Computed values

Si(100)-(2×1), with one H on each dimer atom, reaction MoCl5 → MoCl4* + Cl* (opening one of the surface's Si-Si bonds), 1.18 nm² cell by r²SCAN+rVV10 -> Mo–Si separation at the saddle point for the bond that forms 3.02 angstrom, Cl–Si separation at the saddle point for the bond that forms 2.28 angstrom, d_TS(Mo–Cl) of the bond cleaved in the reaction 2.64 angstrom, interatomic Si–Si distance at the TS for a bond that breaks 2.91 angstrom, lower bound on the imaginary frequency of the transition state 162 cm^-1